Calculated properties

a-GaZnO (Ga:Zn = 1:1), O atom (bonded to 1 Ga and 2 Zn; 2.87 Å from the defect) at interstitial H (charge -1; as H on metal; nearest metals Zn at 1.6 Å, Zn at 2.2 Å, Zn at 2.4 Å, Zn at 2.8 Å and Ga at 2.8 Å) by r²SCAN (remark: not checked against measurements; a learned potential made the glass; usually not the lowest form at this charge; includes a lasting rearrangement of the glass; without the cell's charged background, about 0.2 eV higher per unit of positive charge; with the core hole its sign may differ) → initial-state O 1s core-level shift (CLS) from the mean O binding energy in the defect-free film -0.58 eV, initial-state O 1s core-level shift (CLS) from the same atom's binding energy in the pristine structure -0.01 eV
amorphous Ga-Zn oxide (Ga:Zn = 5:1), O atom (bonded to 2 Ga and 1 Zn; 2.78 Å from the defect) at an O vacancy (charge +2; the missing O was bonded to 2 Ga and 1 Zn; nearest metals Ga at 2.1 Å, Ga at 2.5 Å, Zn at 2.6 Å, Ga at 2.9 Å and Ga at 3.3 Å) by r²SCAN (remark: not checked against measurements; a learned potential made the glass; includes a lasting rearrangement of the glass; without the cell's charged background, about 0.2 eV higher per unit of positive charge; with the core hole its sign may differ) → initial-state O 1s core-level shift (CLS) from the mean O binding energy in the defect-free film -0.28 eV, initial-state O 1s core-level shift (CLS) from the same atom's binding energy in the pristine structure -0.01 eV
amorphous In-Ga oxide (In:Ga = 2:1), O atom (bonded to 2 In and 1 Ga; 3.35 Å from the defect) at two interstitial H from a split H2 (charge 0; as one H on metal and a hydroxyl; the metals nearest to either H are In at 1.8 Å, Ga at 2.6 Å, In at 2.7 Å, In at 2.7 Å and In at 2.8 Å) by r²SCAN (remark: not checked against measurements; a learned potential made the glass; with the core hole its sign may differ) → initial-state O 1s core-level shift (CLS) from the mean O binding energy in the defect-free film -0.06 eV, initial-state O 1s core-level shift (CLS) from the same atom's binding energy in the pristine structure 0.01 eV
a-GaZnO (Ga:Zn = 2:1), O atom (bonded to 2 Ga and 1 Zn; to 2 Ga and 2 Zn without the defect; 2.52 Å from the defect) at interstitial H (charge -1; as H on metal; nearest metals Ga at 1.6 Å, Zn at 1.8 Å, Ga at 3.0 Å, Ga at 3.1 Å and Ga at 3.2 Å) by r²SCAN (remark: not checked against measurements; a learned potential made the glass; usually not the lowest form at this charge; includes a lasting rearrangement of the glass; without the cell's charged background, about 0.2 eV higher per unit of positive charge; with the core hole its sign may differ) → initial-state O 1s core-level shift (CLS) from the mean O binding energy in the defect-free film -0.07 eV, initial-state O 1s core-level shift (CLS) from the same atom's binding energy in the pristine structure -0.19 eV